Q: What does DFT (PBEsol) give for N diffusion along the Σ3(112)[1-10] symmetric tilt GB in fcc Cu (remark: the same calculation in r2SCAN missed its lab check)?
A: The segregation energy from its most stable site in bulk Cu (negative if bound) is -0.37 eV.